{"compound": "Cr3Si-type Nb3Sb", "system": "neutral vacancy on the antimony sublattice (V_{Sb}), supercell of 32 atoms, under antimony-rich conditions", "method": "DFT-PBEsol", "formation energy [eV]": 5.64}
{"compound": "WSi5C6", "space_group": "Pmm2, #25", "system": "neutral vacancy on the carbon sublattice (V_{C}) (site 2 of 4), relative to the pure elements, supercell of 48 atoms", "method": "DFT-HSE06", "remark": "doubtful: it includes the strain energy of another functional's geometry", "formation energy [eV]": 4.15}
{"compound": "LuSi2TaO8", "space_group": "I-4m2", "system": "neutral O vacancy (site 1 of 2), 36-atom cell, from the pure elements", "method": "SOGGA", "remark": "doubtful: it includes the strain energy of another functional's geometry", "formation energy [eV]": 5.68}
{"compound": "Lu2AlNbO7 (lutetium aluminum niobium oxide)", "space_group": "Cm, #8", "system": "neutral vacancy on the lutetium sublattice (V_{Lu}), relative to the pure elements, supercell of 33 atoms", "method": "DFT-r2SCAN", "formation energy [eV]": 14.07}
{"compound": "Sn3Ge2Si7", "space_group": "Cm, #8", "system": "neutral vacancy on the tin sublattice (V_{Sn}) (next to 1 Ge, 1 Si and 2 Sn), relative to the pure elements, supercell of 36 atoms", "method": "DFT-r2SCAN", "formation energy [eV]": 1.06}
{"compound": "Sc10Ge3As3", "space_group": "P-62m, #189", "system": "neutral germanium-on-arsenic antisite defect (Ge_{As}), relative to the pure elements, supercell of 32 atoms", "method": "DFT-r2SCAN", "formation energy [eV]": 0.81}
{"compound": "CdZn5S5Se", "space_group": "Cm, #8", "system": "neutral vacancy on the sulfur sublattice (V_{S}) (site 4 of 5), relative to the pure elements, supercell of 36 atoms", "method": "WC", "remark": "doubtful: it includes the strain energy of another functional's geometry", "formation energy [eV]": 4.04}
{"compound": "YFe2GeP", "space_group": "I4mm", "system": "neutral Ge-on-P antisite, 25-atom cell, from the pure elements", "method": "SCAN+rVV10", "remark": "doubtful: it includes the strain energy of another functional's geometry", "formation energy [eV]": 1.41}
{"compound": "Eu2Ag2PAs", "space_group": "P-6m2, #187", "system": "neutral phosphorus-on-arsenic antisite defect (P_{As}), relative to the pure elements, supercell of 24 atoms", "method": "DFT-PBEsol", "formation energy [eV]": -0.08}
{"compound": "RhCoCu2Al6 intermetallic", "space_group": "P3m1, #156", "system": "neutral rhodium-on-aluminum antisite defect (Rh_{Al}) (next to 6 Al, 3 Co, 1 Cu and 1 Rh), relative to the pure elements, supercell of 30 atoms", "method": "DFT-HSE06", "remark": "doubtful: it includes the strain energy of another functional's geometry", "formation energy [eV]": 1.04}
{"compound": "La3Ag2Al7", "space_group": "R-3m", "system": "neutral Al vacancy (6-fold site), 48-atom cell, from the pure elements", "method": "DFT-r2SCAN", "formation energy [eV]": 2.12}
{"compound": "LaGaAl3 intermetallic", "space_group": "I4mm, #107", "system": "neutral vacancy on the aluminum sublattice (V_{Al}) (5-fold site), relative to the pure elements, supercell of 45 atoms", "method": "r²SCAN+D4", "remark": "doubtful: it includes the strain energy of another functional's geometry", "formation energy [eV]": 0.58}
{"compound": "Ti4Pd4Zn", "space_group": "I4/mmm", "system": "neutral Ti vacancy, 27-atom cell, from the pure elements", "method": "DFT-r2SCAN", "formation energy [eV]": 1.94}
{"compound": "ZrSSe", "space_group": "P63mc, #186", "system": "neutral interstitial oxygen atom (O_{i}), relative to the pure elements, supercell of 24 atoms", "method": "DFT (LDA)", "remark": "doubtful: it includes the strain energy of another functional's geometry", "formation energy [eV]": -1.83}
{"compound": "Ni5Si", "space_group": "Pmmn", "system": "neutral B interstitial, 24-atom cell, Ni-rich", "method": "DFT-HSE06", "remark": "doubtful: it includes the strain energy of another functional's geometry", "formation energy [eV]": 1.15}
{"compound": "NbTi5O12 (niobium titanium oxide)", "space_group": "C2/m, #12", "system": "neutral vacancy on the oxygen sublattice (V_{O}) (site 4 of 5), relative to the pure elements, supercell of 36 atoms", "method": "r²SCAN+D3(BJ)", "remark": "doubtful: it includes the strain energy of another functional's geometry", "formation energy [eV]": 5.65}